Calculated properties

formula	space group	system	functional	remark	result
MgO	Fm-3m	interstitial Al	DD-RSH-CAM	a further charge may be stable; a lower state may be missing; this method missed its lab check	q_max (stable charge states) 3 e; lower end of the stable charge-state range 0.00 e
cubic diamond (carbon)	-	point defect Al_i	r2SCAN with HSE06 band edges	a lower state may be missing	q_max (stable charge states) 3 e; lower end of the stable charge-state range -2 e
ordered Hf0.5Zr0.5O2	Cmmm	point defect Mg_i	r2SCAN with HSE06 band edges	a lower state may be missing; a further charge may be stable	q_max (stable charge states) 2 e; lower end of the stable charge-state range 0.00 e
germanium	-	point defect Ag_Ge	r2SCAN with HSE06 band edges	a charge may not be stable; a further charge may be stable; this method missed its lab check	q_max (stable charge states) 1 e; lower end of the stable charge-state range -2 e
2H-molybdenum diselenide	-	point defect Cr_Mo	DD-RSH-CAM	this method missed its lab check	q_max (stable charge states) 0.00 e; lower end of the stable charge-state range -1 e
tungsten(VI) oxide	P21/c	point defect N_i	r2SCAN with HSE06 band edges	a lower state may be missing; a further charge may be stable	q_max (stable charge states) 3 e; lower end of the stable charge-state range 0.00 e
BiSbTe3	P2/m	point defect Hf_Bi, alloy with an ordered atomic arrangement	HSE	a further charge may be stable; this method missed its lab check	q_max (stable charge states) 1 e; lower end of the stable charge-state range 0.00 e
zirconium dioxide	P42/nmc	point defect Hf_Zr	HSE	the carriers may be the host's own; a charge may not be stable	q_max (stable charge states) 2 e
low quartz (silicon dioxide)	-	point defect Bi_Si	DD-RSH-CAM	a further charge may be stable; this method missed its lab check	q_max (stable charge states) 1 e; lower end of the stable charge-state range -3 e
B-tantala	-	point defect Pt_i	DD-RSH-CAM	a lower state may be missing; a further charge may be stable; the carriers may be the host's own; a charge may not be stable; this method missed its lab check	q_max (stable charge states) 6 e
tetragonal PbTiO3	P4mm	interstitial Co	DD-RSH-CAM	a lower state may be missing; a further charge may be stable; this method missed its lab check	q_max (stable charge states) 3 e; lower end of the stable charge-state range 0.00 e
Cu adatom on freestanding monolayer 1T-PtSe2	-	-	dielectric-dependent range-separated hybrid r2SCAN	-	upper end of the range of stable charges 1 e; lowest accessible stable charge state q -1 e
free-standing 2H-WS2 monolayer with Pb at the W site	-	-	HSE	a further charge may be stable	upper end of the range of stable charges 1 e; lowest accessible stable charge state q -2 e
ordered Ge0.25Si0.75	P-4m2	point defect Fe_Si, ordered alloy, Wyckoff position 2g with 2 Si and 2 Ge neighbors at an average distance of 2.38 Å	DD-RSH-CAM	a further charge may be stable; this method missed its lab check	q_max (stable charge states) 0.00 e; lower end of the stable charge-state range -1 e
4H-silicon carbide	-	point defect Li_C, substitutional site 2a, coordination number 4 with Si ligands, mean bond length at the site 1.89 Å	HSE	a further charge may be stable	q_max (stable charge states) 3 e; lower end of the stable charge-state range -1 e
aluminum antimonide	-	point defect Mo_i	DD-RSH-CAM	a lower state may be missing; a charge may not be stable; this method missed its lab check	q_max (stable charge states) 2 e
cubic scandia	-	point defect Sb_Sc, substitutional site 8a, coordination number 6 with O ligands, mean bond length at the site 2.12 Å	r2SCAN with HSE06 band edges	a further charge may be stable	q_max (stable charge states) 2 e; lower end of the stable charge-state range 0.00 e
alpha-silicon nitride	-	point defect Mn_i	HSE	a lower state may be missing; this method missed its lab check	q_max (stable charge states) 2 e; lower end of the stable charge-state range -4 e
ScAl7N8	Cm	interstitial As, an ordered alloy	HSE	a lower state may be missing; this method missed its lab check	q_max (stable charge states) 5 e
gallium(III) arsenide	-	point defect K_i	r2SCAN with HSE06 band edges	a lower state may be missing	q_max (stable charge states) 1 e; lower end of the stable charge-state range 0.00 e
cubic yttria	Ia-3	point defect P_i	DD-RSH-CAM	a lower state may be missing; this method missed its lab check	q_max (stable charge states) 5 e; lower end of the stable charge-state range -3 e
alpha-As2Te3	C2/m	interstitial Mg	HSE	a further charge may be stable; a lower state may be missing; this method missed its lab check	q_max (stable charge states) 2 e
zinc-blende GaP	F-43m	interstitial Al	r2SCAN with HSE06 band edges	a lower state may be missing; a further charge may be stable	q_max (stable charge states) 3 e; lower end of the stable charge-state range -1 e
silicon	-	point defect F_Si	r2SCAN with HSE06 band edges	-	q_max (stable charge states) 1 e; lower end of the stable charge-state range -1 e